| crystal | theory | remark | result |
|---|---|---|---|
| amorphous Ge12As15Te10Se63 | r2SCAN+rVV10 | a learned potential made the glass; its conductivities tend to be high | Cahill-Pohl minimum thermal conductivity at 300 K 0.24 W/(m K); Cahill-Pohl minimum thermal conductivity at high temperature 0.25 W/(m K); longitudinal speed of sound 2.10 km/s; transverse speed of sound 1.14 km/s |
| amorphous 48.1Al2O3·35.6ZrO2·16.3SiO2 | r2SCAN+rVV10 | a learned potential made the glass | harmonic heat capacity (500 K) 0.808 J/(g K); harmonic heat capacity (600 K) 0.848 J/(g K) |
| amorphous Ge33Si8Se29S30 | r2SCAN+rVV10 | a learned potential made the glass | mean Born charge (Ge) 2.19 e; mean Born charge (S) -1.71 e; mean Born charge (Se) -1.43 e; mean Born charge (Si) 2.58 e |
| amorphous 71.8HfO2·17.3Ta2O5·10.9Al2O3 | r2SCAN+rVV10 | a learned potential made the glass | density 8.240 g/cm³; Young's modulus 137.895 GPa; mean coordination of the cations 5.974; mean bond length 2.035 Å; formation energy -3.445 eV/atom |